DFT results

Task: estimate the r²SCAN+rVV10 result for the reaction O-H* + ZnEt2 → O-ZnEt* + C2H6 (first ligand exchange) on (OH + H)/AlN(101̄0) at a coverage of one OH on each surface Al and one H on each surface N (0.93 nm² cell).
Answer: length of the new Zn-O bond in the product 1.82 Å

Task: estimate the r²SCAN+rVV10 result for the reaction O-H* + ZnEt2 → O-ZnEt* + C2H6 (first ligand exchange) on monoclinic ZrO₂(001) hydroxylated to 7.5 bridging OH/nm² (1.07 nm² cell).
Answer: length of the new Zn-O bond in the product 2.00 Å